## Nd₃BiO₄Cl₄ [Pmm2, No. 25]
r2SCAN meta-GGA results
max. principal κ_L (300 K, BTE, r2SCAN): 5.93 W/mK

## MgSiAsP [I2₁2₁2₁, No. 24]
r2SCANh results
cell volume per atom: 22.0 Å3/atom

## Na2HfSi2O7 [P-1], temperature: 300
HSE06 hybrid DFT results
lattice thermal conductivity along the c axis at 300 K (BTE, HSE06): 2.16 W/mK

## Sb₄AsTe₇ [P3̄m1, No. 164]
G₀W₀@r2SCAN results
Fermi-level band narrowing in r2SCAN-based single-shot GW: -4 %
G0W0 occupied bandwidth (r2SCAN starting point): 6.39 eV
quasiparticle residue Z_F at the Fermi surface in G₀W₀ starting from r2SCAN: 0.738

## Fe₂WO₆ [P4₂/mnm, No. 136]
r2SCAN+U results
shear modulus μ: 101 GPa
modulus of elasticity: 262 GPa

## Cu2AlBSe4 [I-4]
r2SCAN+rVV10 results
E_f: -0.45 eV atom⁻¹

## BaGaGe [P6₃/mmc, No. 194]
r2SCAN meta-GGA results
computed band gap: 0.00 eV

## Rh2Zn3 [P4/m]
r2SCAN with the coupling to phonons results
r2SCAN electronic specific heat coefficient γ, including any spin-orbit correction: 2.69 mJ/(mol K²)

## Mg5FeRh6 [Immm]
r2SCAN meta-GGA results
E_f: -0.44 eV atom⁻¹

## ScAl₂ [I4₁/amd, No. 141]
r2SCAN, with independent particles results
248 nm k value of the film: 2.78
thin-film refractive index (n) at λ = 248 nm: 2.14

## KPd2In3 [Cmcm]
r2SCAN+rVV10 results
shear modulus μ: 21 GPa
modulus of elasticity: 55 GPa

## Ti₃GeN₂ [P6₃/mmc, No. 194]
r2SCAN+DMFT at 600 K with no U on the anions, paramagnetic, from the conductivity under 0.5 eV results
ħω_p (DMFT, σ(ω) integrated from 0 to 0.5 eV): 4.52 eV

## Pb2Sb2Te5 [P-3m1]
HSE06+D3 results
cell volume per atom: 31.2 Å3/atom

## Ag₂GeTeS₂ [Cc, No. 9]
HSE06 hybrid DFT results
computed band gap: 1.15 eV

## Ag₂ZnSnS₄ [I4̄2m, No. 121]
HSEsol results
magnetic moment per atom: 0.00 μB/atom

## (101̄4)-oriented SrHfP₂ surface [R3̄m, No. 166]
r2SCAN meta-GGA results
surface formation energy: 0.63 J/m²

## TiGe₂O₆ [P4₂/mnm, No. 136]
r2SCAN meta-GGA results
bulk modulus B: 245 GPa

## Ba₂(CN₂)F₂ [Cmce, No. 64]
r2SCAN meta-GGA results
magnetic moment per atom: 0.00 μB/atom

## KCuZnTe₂ [I4̄m2, No. 119]
r2SCAN+rVV10 with independent particles and HSE06's gap, at long wavelengths results
Δn(ω→0) in the IPA: 0.015
index of refraction n(λ → ∞) at the independent-particle level: 2.60

## Ba₂ZnTeO₆ [R3̄m, No. 166]
HSEsol results
E_f: -2.14 eV atom⁻¹

## GdBi₄O₈ [Cm, No. 8]
r2SCAN meta-GGA results
remark: the magnetic order is undecided
magnetic moment per atom: 0.00 μB/atom

## MgAg2Cd [Fm-3m]
G₀W₀@r2SCAN results
G0W0 electron lifetime at 2 eV: 18.8 fs
mean free path for inelastic scattering of 2 eV electrons at the G0W0 level: 22.1 nm
mean free path for inelastic scattering of 5 eV electrons at the G0W0 level: 5.36 nm
G0W0 hole lifetime at 2 eV: 9.1 fs
G0W0 hole inelastic mean free path at 2 eV: 11.1 nm

## PdAsS [P213]
r2SCAN meta-GGA results
E_f: -0.41 eV atom⁻¹

## Mg₂Al₂Te₂Se₃ [P3̄m1, No. 164]
rev-vdW-DF2 results
mass density: 4.18 g/cm³
formation energy ΔE_cp relative to the most competing phases: 5 meV atom⁻¹

## chalcopyrite AgAlSe₂
r2SCAN meta-GGA results
E_f: -0.74 eV atom⁻¹

## Li2Nb5C3 [R-3m]
r2SCAN+rVV10, with independent particles results
193 nm k value of the film: 1.82
thin-film refractive index (n) at λ = 193 nm: 1.81

## Nb₃Si₂ [P4/mbm, No. 127]
r2SCAN+rVV10 results
mass density: 7.05 g/cm³
formation energy ΔE_cp relative to the most competing phases: 16 meV atom⁻¹
E_coh: 6.71 eV atom⁻¹
DOS at E_F: 0.66 per eV per atom

## CuMg2InSe4 [Cm]
MPB, on r2SCAN with the gap of HSE06 results
smallest centre-to-centre separation of a waveguide pair at λ = 1310 nm: 1250 nm

## Li₄ZnGa [Cmcm, No. 63]
r2SCAN meta-GGA results
magnetic moment per atom: 0.00 μB/atom

## Ca₂TiO₄ [Pbam, No. 55]
r2SCAN meta-GGA results
cell volume per atom: 12.1 Å3/atom

## Hf₃Cu₄Ge₂ [P6̄2m, No. 189]
r2SCAN meta-GGA results
mass density: 11.24 g/cm³
formation energy ΔE_cp relative to the most competing phases: -27 meV atom⁻¹
E_coh: 5.21 eV atom⁻¹
DOS at E_F: 0.33 per eV per atom

## Sc₅ZrN₆ [C2/m, No. 12]
r2SCAN meta-GGA results
mass density: 4.83 g/cm³
formation energy ΔE_cp relative to the most competing phases: -8 meV atom⁻¹
E_coh: 6.73 eV atom⁻¹
DOS at E_F: 0.13 per eV per atom